Computed values

| formula | space group | theory | remark | mixing enthalpy with respect to P4/mmm BaSrBi₆ and P4/mmm BaSrSb₆ [meV atom⁻¹] |
|---|---|---|---|---|
| barium strontium bismuth antimonide BaSrBiSb₅ | P4/mmm | r2SCAN meta-GGA | doubtful: it includes the strain energy of another functional's geometry | -2.986 |